Compound; Symmetry; Case; Theory; Remark; Result; observed
spinel magnesium gallate; -; -; DFT (r2SCAN); -; "density ρ 5.22 g/cm3; energy above the lowest-energy combination of other phases 20 meV per atom; cohesive energy Ec 5.05 eV per atom"; density 5.317 g/cm³ (spinel, single crystal, X-ray density)
Sc4NbN5; I4/m; -; DFT (r2SCAN); -; formation energy per atom -2.00 eV per atom; -
Sc2Fe; No. 2; -; DFT (r2SCAN); the magnetic order is undecided; "maximum local magnetic moment 2.31 μB; Js 0.00 T; absolute value of the spin polarization at EF 0.00 %; energy advantage of parallel spin alignment over the best alternative arrangement -4 meV per magnetic atom"; -
Ag2ZnTiSe4; No. 121; -; DFT (r2SCAN); -; bulk modulus K 57 GPa; -
Na3Li2Cu3Ti4O12; No. 2; -; r²SCAN+U; -; "ε_inf 4.95; min. optical phonon freq. (Γ point) 72 cm⁻¹; maximum zone-center phonon frequency with LO-TO splitting 775 cm⁻¹; lowest polar phonon frequency 142 cm⁻¹; zero-frequency birefringence 2.45"; -
KCo2Te2; No. 65; (010) face; DFT (r2SCAN); may be polar; surface energy per unit area 0.59 J m-2; -
Cs2PbGe; No. 146; -; hybrid DFT (HSE06); -; calculated smallest direct band-gap energy Eg,dir 1.49 eV; -
CaSn4Te5; No. 87; -; hybrid DFT (HSE06); -; calculated VBM–CBM gap 0.85 eV; -
CoRh3O6; R3; -; DFT (r2SCAN); -; formation energy per atom -0.99 eV per atom; -
CsCu3Se3; No. 193; -; r²SCAN+rVV10; -; magnetization M 0.00 Bohr magnetons per atom; -
V6CoAl; No. 200; -; DFT (r2SCAN); -; "density ρ 6.30 g/cm3; energy above the lowest-energy combination of other phases 62 meV per atom; cohesive energy Ec 4.70 eV per atom; density of states at the Fermi level 1.06 per eV per atom"; -
TaO; Pm-3m; -; DFT (r2SCAN); -; magnetization M 0.00 Bohr magnetons per atom; -